DFT results

| Formula | Symmetry | experimental value | Functional | Remark | Formation energy [eV/atom] |
|---|---|---|---|---|---|
| La2Al3Ge | Pmm2 | - | HSE06 | - | -0.7 |
| tetragonal CaGaN | P4/mmm, no. 123 | - | HSE06 | doubtful: it includes the strain energy of another functional's geometry | -0.4 |
| trigonal V4S5Te3 | P3m1, no. 156 | - | r2SCAN+D3(BJ) | - | -0.8 |
| LiZrIrPb | F-43m | - | PET-MAD-S 1.6 (machine-learned potential) | - | -0.5 |
| HfSc3Ir2 | Fmm2 | - | HSE06 | - | -0.9 |
| monoclinic BaSrO8 | C2, no. 5 | - | PBEsol | - | -1.1 |
| MgHgZnSe3 | Pmm2 | - | PBEsol | - | -0.7 |
| MoRuNi2 | I-4m2 | - | LDA | doubtful: it includes the strain energy of another functional's geometry | 0.0 |
| tetragonal BeCdGe2P4 | I-4, no. 82 | - | PET-OMAD-S (machine-learned potential) | - | -0.2 |
| rhombohedral InBiTe2 | R3m, no. 160 | - | HSE06 | doubtful: it includes the strain energy of another functional's geometry | -0.2 |
| rhombohedral Ga7P3Bi3Sb | R3m, no. 160 | - | r2SCAN+SOC | doubtful: it includes the strain energy of another functional's geometry | -0.1 |
| LiHg2TlSe4 | I-42m | - | MS2 | doubtful: it includes the strain energy of another functional's geometry | -0.4 |
| orthorhombic AcAg2BSe4 | I222, no. 23 | - | HSE06 | - | -0.9 |
| In3GaAs2Sb2 | Cm | - | PBEsol | - | -0.1 |
| cubic K2HfWO6 | Fm-3m, no. 225 | - | r²SCAN | - | -2.8 |
| orthorhombic Sc2ZrN3 | Immm, no. 71 | - | HSE06 | - | -2.1 |
| tetragonal TaWMoRh | P4mm, no. 99 | - | r²SCAN | - | -0.1 |
| rhombohedral NaIH6 | R-3m, no. 166 | - | PBEsol+SOC | - | 0.7 |
| rhombohedral AuAg | R-3m, no. 166 | Ag0.5Au0.5 (alloy, Fm-3m): formation enthalpy = -0.95 kcal/mol (solid solution) | r2SCAN+D3(BJ)-ATM+SOC | - | -0.1 |
| rhombohedral Cd5PbSSe5 | R3, no. 146 | - | WC | - | -0.5 |
| trigonal hafnium tungstate | P-3m1, no. 164 | - | LDA | doubtful: it relaxed to a cell whose proportions differ from the given one's by over 8% | -2.7 |
| K2RbPS4 | I-42m | - | r2SCAN+SOC | - | -1.1 |
| post-perovskite MgGeO3 | Cmcm | MgGeO3 (phase not stated): formation enthalpy = -1208.3 kJ/mol (298 K) | MACE-MPA-0+D3(BJ) (machine-learned potential) | - | -2.3 |
| Lu3S4 | C2/m | - | WC | doubtful: it includes the strain energy of another functional's geometry | -2.2 |